Computed values

Calculations on F on O's site in a stack of amorphous HfO2 between TiN(001) electrodes with 5.2 more O per nm² (d = 1.9 Å from the electrode's outermost plane, interface 1, 1 Hf + 1 Ti coordination, 8.6×10¹³ cm^-2) with LAK (remark: one site in one model) yield a number of electrons donated to the metal gate by the defect, Bader partitioning of 0.28 and a Bader charge on F of -0.77 e.
Calculations on an O-site vacancy in a stack of orthorhombic Hf0.5Zr0.5O2 between two TiN(111) contacts with O added at an areal density of 5.6 nm⁻² (d = 1.3 Å from the electrode's outermost plane, interface 2, 3 Ti + 1 Zr coordination, 6.3×10¹³ cm^-2) with DFT (r2SCAN) (remark: one site in one model) yield a number of electrons donated to the metal gate by the defect, Bader partitioning of 0.81 and a shortest Ti-Ti distance across the vacancy of 3.03 Å.